Simulation summary

We ran PBEsol on Ag4 Na1 Sb2 (space group R-3m) (+3% uniaxial strain along [1-100]) and found that its volume is 22 Å³ per atom.
We ran SevenNet-l3i5 (machine-learned potential) on ordered InP0.5As0.5 (space group R3m) and found that its volume is 28 Å³ per atom.
When a sheet of Re1 S4 Ti1 (+1.5% biaxial strain in its plane) is calculated with PBEsol, the work function is 5.9 eV.
When lithium bismuthide (space group P63/mmc) (+2.4% uniaxial strain along [11-20]) is calculated with vdW-DF-C09 (remark: without LO-TO splitting), the top optical phonon is 408 cm⁻¹.